Calculated properties

ordered Ba0.5Sr0.5FeN3 in #225; WC; density of states within about 0.2 eV of the Fermi energy 0.974 states/eV per atom; electron spin polarization in an energy window around EF 25.86 %; maximum local spin moment 1.651 μ_B
Hf3PdAg2 in #123; r2SCAN+D3(BJ)-ATM; density of states within about 0.2 eV of the Fermi energy 1.060 states/eV per atom
B19 TiPd in #51, under biaxial strain of +2.4% in the (100) plane; HSE06; density of states within about 0.2 eV of the Fermi energy 0.745 states/eV per atom; ⟨vF⟩ 3.645 10⁵ m/s; E(ε) − E(0) 12.65 meV per atom; average in-plane stress (tensile positive) 5.197 GPa
TiCoAgCu in #216; PBEsol; density of states within about 0.2 eV of the Fermi energy 0.762 states/eV per atom; ⟨vF⟩ 3.208 10⁵ m/s; electron spin polarization in an energy window around EF 9.80 %; maximum local spin moment 0.770 μ_B
LaYMn2Ru2P4 in #21; r2SCAN; density of states within about 0.2 eV of the Fermi energy 0.493 states/eV per atom
ordered SrNiRuSi1.5Ge0.5 in #5, under biaxial strain of +1.5% in the (001) plane; HSE06; density of states within about 0.2 eV of the Fermi energy 0.246 states/eV per atom; E(ε) − E(0) 4.581 meV per atom; average in-plane stress (tensile positive) 2.652 GPa
MgYSn2 in #123, applied [001]–[110] shear of +0.75%; r2SCAN; density of states within about 0.2 eV of the Fermi energy 0.435 states/eV per atom; ⟨vF⟩ 7.468 10⁵ m/s; E(ε) − E(0) 0.110 meV per atom; shear stress σs 0.198 GPa
BaAg2Si2 in #139; HSE06; density of states within about 0.2 eV of the Fermi energy 0.317 states/eV per atom; G_VRH 41.83 GPa; Young's modulus (Voigt–Reuss–Hill average) 103.8 GPa; stiffness matrix element C11 113.8 GPa; stiffness matrix element C12 32.73 GPa; stiffness matrix element C13 47.87 GPa
Sc2ZrO in #65; HSE06; density of states within about 0.2 eV of the Fermi energy 0.641 states/eV per atom; ⟨vF⟩ 3.870 10⁵ m/s
V3Cr5 in P4/mmm; LDA; density of states within about 0.2 eV of the Fermi energy 0.622 states/eV per atom
VMoP2 in #44; r2SCAN+D3(BJ)-ATM; density of states within about 0.2 eV of the Fermi energy 0.502 states/eV per atom; ⟨vF⟩ 3.909 10⁵ m/s; Drude plasma energy ħω_p averaged over directions 4.101 eV; (ρλ)_avg over directions 12.88 10⁻¹⁶ Ω m²
RhCuTe4 in #10, pressure: 2 GPa; BLYP; density of states within about 0.2 eV of the Fermi energy 0.402 states/eV per atom
Cr2In in #139; GAM; density of states within about 0.2 eV of the Fermi energy 1.018 states/eV per atom; ⟨vF⟩ 2.424 10⁵ m/s
SrErAu2Ga2 in #164; PBEsol; density of states within about 0.2 eV of the Fermi energy 1.442 states/eV per atom; electron spin polarization in an energy window around EF -60.60 %; maximum local spin moment 2.547 μ_B
MgScPt in #63, under biaxial strain of -3% in the (001) plane; BEEF-vdW; density of states within about 0.2 eV of the Fermi energy 0.668 states/eV per atom; E(ε) − E(0) 18.03 meV per atom; average in-plane stress (tensile positive) -5.055 GPa
Ti4C2GeZn in #187; PBEsol; density of states within about 0.2 eV of the Fermi energy 0.509 states/eV per atom; G_VRH 96.58 GPa; Young's modulus (Voigt–Reuss–Hill average) 238.1 GPa; stiffness matrix element C11 304.1 GPa; stiffness matrix element C12 84.98 GPa; stiffness matrix element C13 73.57 GPa